Simulation summary

According to PBE+D3(BJ), CuPO2H2 [C2/m] has an average distance from the Cu site to its 4 nearest neighbors of 2.111 Å.
At the DFT (LDA) level, monoclinic Mg3Cu5O8 [Pm] shows an average distance from the Cu site to its 4 nearest neighbors of 1.926 Å.
According to DFT-PBEsol, monoclinic MgCuZn2O4 [Cm] has an average distance from the Cu site to its 4 nearest neighbors of 1.970 Å.
At the DFT-PBE level, monoclinic MgCu5O6 [Cm] shows an average distance from the Cu site to its 4 nearest neighbors of 1.970 Å.
At the DFT-PBE level, monoclinic Cu2CdZnO4 [Pm] shows an average distance from the Cu site to its 4 nearest neighbors of 2.006 Å.
At the DFT-r2SCAN level, monoclinic CuZn3O4 [Cm] shows an average distance from the Cu site to its 4 nearest neighbors of 1.975 Å.